Simulation summary

Calculations on the (100) facet of InAl2As3 [Pmn2_1] (4.1 Å film) with MS0 yield an E_vac − E_VBM of 5.70 eV.
Calculations on the (010) facet of RaAg2SnS4 [I222] (3.6 Å film) with HSE12s yield an E_vac − E_VBM of 6.50 eV.
With BEEF-vdW, we obtain for the (001) facet of LaIrO4 [P2_1/c] (3.7 Å film) an E_vac − E_VBM of 4.95 eV.
With HSE06+D3(BJ), we obtain for a sheet of TeAsCl [P3m1] (1 layer) (remark: doubtful) an E_vac − E_VBM of 5.74 eV.
With DFT-r2SCAN, we obtain for a (101) film of CaCl2 (about 14 Å thick) an E_vac − E_VBM of 7.59 eV.
With MS-B86bl, we obtain for a sheet of MoTe2 an E_vac − E_VBM of 4.87 eV.
With DFT-PBEsol, we obtain for a (10-10) film of rubidium oxide (about 14 Å thick, with Cs for the outermost Rb) an E_vac − E_VBM of 1.98 eV.
Calculations on the (110) facet of francium astatide [Pm-3m] (13.2 Å film) with DFT-HSE06 yield an E_vac − E_VBM of 5.30 eV.
With HSE06+D3, we obtain for a sheet of GeGaSbSe [P3m1] (2 layers) (remark: doubtful) an E_vac − E_VBM of 5.28 eV.
With HISS+SOC, we obtain for the (100) surface of KCaClBr2 [Cmcm] (8.4 Å film) an E_vac − E_VBM of 7.15 eV.
Calculations on the (010) facet of Zr2NiS4 [Cm] (3.6 Å film) with SG4 yield an E_vac − E_VBM of 5.16 eV.
Calculations on the (100) facet of BeHg2Te3 [Cmc2_1] (19.6 Å film) with DFT-r2SCAN yield an E_vac − E_VBM of 5.16 eV.